Calculated properties

| formula | system | method | remark | lower limit on log10 of the uptake rate on H-terminated Si normalized to that on SiO2 at 150 °C | upper limit of log10 selectivity (ratio of uptake rates) for H-terminated Si over SiO2 at 150 °C |
|---|---|---|---|---|---|
| H/Si(100)-(2×1) (1 H per dimer atom) vs a-SiO2 (OH density 4.1 nm⁻²) | initial uptake of bis(acetylacetonato)dicarbonylruthenium with no inhibitor, precursor pressure of 10 Pa | transition-state theory on optB88-vdW//r²SCAN+rVV10 (no better than guessing on published processes) | r2SCAN+rVV10 missed its lab check on sticking probabilities; first steps on ideal surfaces, not a film's selectivity; one patch of a glass that a learned potential made; the limits are for a further step that takes 1 s or no time; the slab has a lower form; this approach missed its lab check on selectivity; uptake on H-terminated Si may be too low; uptake on SiO2 is rough | -14.7 | -7.1 |